First-principles data

We ran r2SCAN with HSE06 band edges on substitutional thulium on the copper site in sulvanite-type NbCu3S4 and found that its zero-phonon line (ZPL) for electron capture at q = +2 is 1.48 eV, its Franck-Condon shift d_FC for capture of an electron by a center of charge +2 is 0.17 eV, its mean phonon energy of the q → q − 1 electron-capture transition with q = +2 is 29 meV, its lower bound on the Huang–Rhys factor S for electron capture in charge state +2 is 5.9, its classical energy barrier to non-radiative electron capture by the defect in charge state +2 is 2.58 eV and its PL peak position for radiative electron capture by the +2 charge state is 1.31 eV. We ran HSE06 on a substitutional chromium impurity at the cadmium site (Cr_Cd) in trigonal ordered CdSe0.5S0.5 in P3m1, no. 156 (site 1b at 1/3 2/3 0.48) and found that its transition level ε(+1/0) measured from the VBM is 0.63 eV and its transition level ε(+1/0) measured down from the CBM is 1.10 eV. When a monoclinic CsOH·3H2O(001) slab in P21/c, no. 14 (outermost layer CsH, subsurface O, from the bulk band edges) is calculated with HSE06, the IP is 6.19 eV. We ran r2SCAN on an Aurivillius-phase W2Bi2O9(310) slab in Pbcn, no. 60 (outermost layer O (out of 3 O), subsurface O, W, Bi, O, 2 O, 2 O (out of 3 O) and O, from the bulk band edges) and found that its conduction band minimum below the vacuum level is 4.85 eV. When Br_i diffusion in α-quartz germanium(IV) oxide (q = -1) is calculated with r2SCAN, the migration barrier height along [0 0 1] is 0.21 eV and the upper limit on E_mig for 3D diffusion is 0.75 eV. When a chalcopyrite zinc silicon diphosphide(001) slab in I-42d, no. 122 (outermost layer half a layer of P, subsurface ZnSi) is calculated with r2SCAN, the displacement of surface phosphorus atoms away from the middle of the slab is 0.06 Å. We ran r2SCAN on the (010) facet of orthorhombic plutonium technetium boride (PuTcB4) in Pbam, no. 55 (outermost layer 2 B, subsurface Pu) and found that its on-site magnetic moment μ of the outermost Pu atoms is 4.42 Bohr magnetons. When the (0001) surface of BaPdSb in P-6m2 (ending in half a plane of Ba over PdSb) is calculated with r2SCAN+rVV10, the displacement of surface barium atoms away from the middle of the slab is -0.45 Å. We ran r2SCAN on the (111) facet of tetragonal scandium boride (ScB4) in P4/mbm, no. 127 (outermost layer half a layer of Sc, subsurface 2 B) and found that its work function is 3.72 eV. We ran HSE06 on the (110) facet of orthorhombic magnesium cadmium oxide (MgCd2O3) in Cmc21, no. 36 (outermost layer MgCdO, subsurface O, from the bulk band edges) and found that its IP is 6.57 eV. When interstitial vanadium diffusion in monoclinic zirconium(IV) oxide (q = +5) is calculated with HSE06, the migration barrier height along [1 0 1] is 2.16 eV. We ran r2SCAN on a random alloy of Cu0.746Ag0.254 in Fm-3m, no. 225 and found that its E_f is 0.09 eV per atom. When a thallium mononitrate-III(100) slab (outermost layer O, subsurface O and NO2, from the bulk band edges) is calculated with r2SCAN, the IP is 6.78 eV. We ran r2SCAN with HSE06 band edges on N on Te's site in Cu2MgSiTeSe3 in Cm (in the growth that favours it most) and found that its formation energy (charge 0, Fermi level at VBM) is 3.19 eV and its formation energy (charge -1, Fermi level at VBM) is 3.27 eV. We ran r2SCAN+rVV10 with HSE06 band edges on Ga vacancy in Ga5As3Se3 in Pmm2 (site 1a at 0 0 0, in the growth that favours it most) (remark: further charges may be stable) and found that its formation energy (charge +1, Fermi level at VBM) is 2.41 eV, its formation energy (charge 0, Fermi level at VBM) is 3.04 eV, its formation energy (charge -1, Fermi level at VBM) is 3.25 eV and its formation energy (charge -3, Fermi level at VBM) is 3.98 eV. We ran r2SCAN on the (0001) surface of TiCrAs2 in P-3m1 (ending in half a plane of Cr over As) and found that its displacement of surface chromium atoms away from the middle of the slab is -0.15 Å. When a scandium-site vacancy (V_Sc) in rhombohedral scandium gallium oxide (Sc3GaO6) in R-3, no. 148 is calculated with r2SCAN with HSE06 band edges, the transition level ε(-2/-3) measured from the VBM is 2.10 eV and the transition level ε(-2/-3) measured down from the CBM is 4.16 eV. We ran r2SCAN+rVV10 on rhombohedral zinc tin antimonide (ZnSn3Sb4) in R3m, no. 160 and found that its average volume per atom is 35.3 Å³/atom. When a tetragonal Ta-Nb-Ir compound TaNb2Ir(101) slab in P42/mmc, no. 131 (outermost layer TaNb, subsurface 2 Ir) is calculated with r2SCAN, the work function is 3.78 eV. We ran r2SCAN with HSE06 band edges on a substitutional barium impurity at the cesium site (Ba_Cs) in tetragonal cesium rubidium cadmium hydride (CsRb2CdH5) in I4/mcm, no. 140 and found that its N_unpaired (q = +1) is 0.00 and its N_unpaired (q = 0) is 1. We ran HSE06 on a substitutional nitrogen impurity at the carbon site neighboring a substitutional sulfur impurity at the carbon site (N_C–S_C) in 4H-carborundum in P63mc, no. 186 (remark: at or just beyond a band edge in HSE06) and found that its transition level ε(0/-1) measured from the VBM is 3.16 eV and its transition level ε(0/-1) measured down from the CBM is -0.02 eV. We ran r2SCAN on a tetragonal Sc4BBi2(001) slab in I4/mmm, no. 139 (outermost layer Sc, subsurface Bi) and found that its mean tensile surface stress (τ_11 + τ_22)/2 is 0.8 N/m. We ran r2SCAN with HSE06 band edges on Si on B's site in Cu2B2SeS3 in C2 and found that its transition level ε(+1/-1) measured from the VBM is 2.03 eV and its transition level ε(+1/-1) measured down from the CBM is 0.54 eV. We ran r2SCAN with HSE06 band edges on a hydrogen-site vacancy (V_H) in cubic strontium magnesium nickel hydride (SrMgNiH4) in P213, no. 198 (site 4a at 0.93 0.93 0.93) (remark: further charges may be stable) and found that its transition level ε(+1/0) measured from the VBM is 1.25 eV, its transition level ε(+1/0) measured down from the CBM is 1.55 eV, its transition level ε(0/-1) measured from the VBM is 2.06 eV and its transition level ε(0/-1) measured down from the CBM is 0.74 eV.